{"compound": "HfN", "space_group": "Fm-3m", "system": "randomly placed O atoms on N sites, 5.8 per 100 lattice sites, or 12% of the N sites", "method": "DFT (PBEsol)", "RMS atomic displacement from lattice sites [Å]": 0.04, "largest principal strain against the perfect crystal at equal volume (in any cell, uncertain by up to 2 points) [%]": 0.2}
{"compound": "GaAs", "system": "Na_Ga center, charge -2, no free-carrier scattering, 1e20 defects/cm³", "method": "HSE06 (partly with r2SCAN force constants) + T-matrix and Boltzmann transport", "remark": "the same calculation in r2SCAN missed its lab check on dopants that give free carriers; the defect's scattering is probably a little low", "κph at T = 200 K [W/mK]": 27.6, "κph at T = 400 K [W/mK]": 16.8, "κph at T = 600 K [W/mK]": 12.1}
{"compound": "bare Cu(111)", "system": "reaction [C8H20NSi]* + HfCl4 → Cl* + [C8H20NSi]HfCl3* at a full inhibitor layer of butyl(dimethylamino)dimethylsilane (bound by SiMe2(nBu)(NMe2) → SiC8H20N* + ½ H2; 1.3 per nm²), 1.48 nm² cell", "method": "optB88-vdW//r2SCAN+rVV10", "remark": "not checked against measurements", "ΔETS (vs. separated reactants) [eV]": 0.45, "ΔE‡ (from the adsorbed state) [eV]": 1.16, "reaction energy before product desorption, relative to the separated reactants [eV]": 0.23}
{"compound": "rhombohedral InSe", "system": "Cᵢ center", "method": "DD-RSH-CAM", "nearest-neighbour C–Se distance, charge state +1 [Å]": 1.74, "nearest-neighbour C–Se distance, charge state 0 [Å]": 1.97}
{"compound": "gaseous Ru(C6H6)", "system": "name: (benzene)ruthenium", "method": "binary-encounter-Bethe (BEB) theory on Hartree-Fock orbitals with an ωB97M-V threshold", "remark": "not checked against measurements; Hartree-Fock's electronic state may differ from DFT's", "total ionization cross section at an incident electron energy of 50 eV [Å²]": 19.6, "total ionization cross section at an incident electron energy of 70 eV [Å²]": 20.5, "total ionization cross section at an incident electron energy of 100 eV [Å²]": 19.8, "total ionization cross section at an incident electron energy of 200 eV [Å²]": 15.7, "total ionization cross section at an incident electron energy of 500 eV [Å²]": 9.21, "total ionization cross section at an incident electron energy of 1000 eV [Å²]": 5.59}
{"compound": "cluster of 2 Mg atoms on the clean Ti termination of TiN(111)", "system": "lowest form found, unreacted with the surface", "method": "RPBE", "remark": "the same calculation in r2SCAN+rVV10 missed its lab check; the program warned about an electronic state; the slab's magnetism may be an artefact", "average adatom–adatom binding energy per atom of the cluster, isolated-adatom reference (positive = attractive) [eV]": 0.02, "adatom detachment energy (one atom, final state an isolated adatom) [eV]": 0.03, "energy per metal atom referenced to the bulk phase of the metal [eV]": -0.32, "average binding energy per atom of the supported cluster, free-atom reference (positive = bound) [eV]": 1.66}
{"compound": "Mg substituting for Si at the Σ11 (113)[1-10] symmetric tilt grain boundary in fluorite CoSi2", "system": "1.07 solute atoms per nm²", "method": "PBEsol + Landauer transport", "remark": "the same calculation in r2SCAN missed its lab check on pure metals' clean boundaries; may not be converged", "excess specific resistance relative to the clean boundary [fΩ m²]": -0.31, "RA [fΩ m²]": 1.57, "mean reflection coefficient for electrons [%]": 56.0, "conductance per area from the Landauer formula [×10¹⁵ S/m²]": 0.3571}
{"compound": "zinc-blende AlP", "space_group": "F-43m", "system": "Sn on P's site", "method": "G0W0@r2SCAN + r2SCAN relaxation energies", "remark": "not converged with the cell's size; not checked against measurements", "charge-state transition level (0/-) referenced to the VBM [eV]": 1.41}
{"compound": "gas-phase DEA channel GeF₃(OH) + e⁻ → GeF₃ + OH⁻", "method": "PBE0-D3(BJ)//ωB97X-D3(BJ)", "remark": "not checked against measurements", "thermochemical reaction threshold ΔE(0 K) [eV]": 2.66}
{"compound": "Σ5 (310)[001] symmetric tilt grain boundary in C11b WSi2", "method": "DFT (PBEsol)", "remark": "not checked against measurements", "ideal work of separation [J m-2]": 4.23}
{"compound": "isolated Au atom on a suspended pristine 1H-WS₂ monolayer", "method": "r2SCAN+rVV10", "remark": "this method missed its lab check", "depth of the deepest binding site below the free-atom energy (positive if bound) [eV]": 0.97, "energy of the transition state for crossing the sheet, with the free atom as zero [eV]": 6.18, "formation energy at the most stable site, referenced to bulk Au [eV]": 2.85, "ETS for penetration vs. bulk Au [eV]": 9.99}
{"compound": "a-InGaZnO₄ at a low density of 5.53 g/cm³", "system": "O atom (bonded to 1 In and 2 Ga; 2.93 Å from the defect) at an O vacancy holding two H (charge 0; as two H on metals; the missing O was bonded to 2 In and 1 Zn; nearest metals In at 2.0 Å, Zn at 2.1 Å, In at 2.1 Å, Zn at 3.6 Å and Zn at 3.6 Å)", "method": "LAK on r2SCAN geometries", "remark": "such values missed their lab check; a learned potential made the glass", "¹⁷O quadrupolar coupling constant C_Q [MHz]": 5.16}
{"compound": "gas-phase reaction Al(CH3CH(CH3)O)(CH3)2 → AlH(CH3)2 + CH3C(CH3)O", "method": "r2SCAN+rVV10//PBE0-D3(BJ)", "remark": "the same calculation in ωB97M-V missed its lab check on main-group barriers; the saddle lies below the separated products", "enthalpy of activation at 298 K for a single step [kJ/mol]": 121.2}
{"compound": "isolated AlN(112̄0) slab of 3 cation planes built from the P6_3mc wurtzite phase", "system": "bare", "method": "r2SCAN+rVV10", "remark": "not checked against measurements", "effective coordination number in cation layer 1 from the surface, averaged over both faces": 3.0, "effective coordination number in cation layer 2 from the surface, averaged over both faces": 4.0}
{"compound": "unimolecular decomposition of the isolated MoCl(CO) cation to MoCl + CO⁺", "method": "ωB97M-V//ωB97X-D3(BJ)", "remark": "not checked against measurements", "dissociation energy at 0 K [eV]": 7.62}
{"compound": "amorphous indium zinc oxide with an atomic In:Zn ratio of 1:5", "system": "Zn atom (bonded to 4 O; 3.90 Å from the defect) at interstitial H (charge -1; as H on metal; nearest metals Zn at 1.7 Å, Zn at 1.7 Å, In at 2.7 Å, In at 3.0 Å and Zn at 3.0 Å)", "method": "LAK on r2SCAN geometries", "remark": "such values missed their lab check; a learned potential made the glass; usually not the lowest form at this charge; the sign means little, as η is near 1", "⁶⁷Zn C_Q [MHz]": 13.7}